Simulation summary

| formula | space group | case | theory | remark | result |
|---|---|---|---|---|---|
| La2CuAgGe2 | P-6m2 | - | HSE06 | - | mean density of states in a window of roughly ±0.2 eV centred on E_F 0.176 states/eV per atom |
| GaAgTe₄ | P2/m | 1 GPa | GGA-PBEsol | - | mean density of states in a window of roughly ±0.2 eV centred on E_F 0.478 states/eV per atom |
| Sr3InO | Pm-3m | -1% biaxial strain in the (001) plane | AM05 | - | mean density of states in a window of roughly ±0.2 eV centred on E_F 0.943 states/eV per atom; strain energy per atom 0.727 meV per atom; mean in-plane stress (negative in compression) -0.434 GPa |
| Mo₂Ge | P3̄1m | - | HSE06 | doubtful: it relaxed to a cell whose proportions differ from the given one's by over 8% | mean density of states in a window of roughly ±0.2 eV centred on E_F 0.387 states/eV per atom |